Computed values

With optB88-vdW on rev-vdW-DF2 geometries, we obtain for an ordered monolayer of the amine C10H6F17N (R-NH2 → RNH2*, R = 1H,1H,2H,2H-perfluorodecyl) on pristine Ta-terminated θ-TaN (0001) surface (3.84 molecules/nm², 2 per cell) (remark: not checked against measurements; noisy by about 0.05 eV) a substrate work function before coating of 5.26 eV. Calculations on an ordered monolayer of the carboxylic acid C11H5F17O2 (R-COOH → RCOO* + ½ H2, R = 1H,1H,2H,2H-perfluorodecyl) on adsorbate-free Ti(0001) surface (3.37 molecules/nm², 1 per cell) with optB88-vdW on rev-vdW-DF2 geometries (remark: not checked against measurements; r2SCAN+rVV10's magnetism here may be an artefact; noisy by about 0.05 eV) yield a substrate work function before coating of 4.58 eV. With optB88-vdW on rev-vdW-DF2 geometries, we obtain for an ordered monolayer of the thiol C11H24S (R-SH → RS* + ½ H2, R = undecyl) on adsorbate-free Al(111) surface (4.15 molecules/nm², 2 per cell) (remark: not checked against measurements; noisy by about 0.05 eV) a substrate work function before coating of 4.21 eV. Calculations on an ordered monolayer of the thiol C6HF5S (R-SH → RS* + ½ H2, R = pentafluorophenyl) on bare Ta(110) (3.26 molecules per nm², 2 per cell) with optB88-vdW on rev-vdW-DF2 geometries (remark: not checked against measurements; noisy by about 0.05 eV) yield a substrate work function before coating of 4.99 eV.